First-principles data

We ran PBEsol on r²SCAN+rVV10 geometries on perovskite BaTiO3 with 1 Bi for Ba and 1 Sc for Ti in 8 formula units (one quasi-random cell, stress-free, space group R3m, pseudocubic axes a ≤ b ≤ c) (remark: not checked against measurements) and found that its average a-axis dynamical effective charge of barium is 2.82 e, its mean Born effective charge Z*_bb of Ba is 2.82 e, its average Born effective charge of Ba along the c axis is 2.82 e, its average a-axis dynamical effective charge of bismuth is 4.43 e, its mean Born effective charge Z*_bb of Bi is 4.43 e and its average Born effective charge of Bi along the c axis is 4.43 e.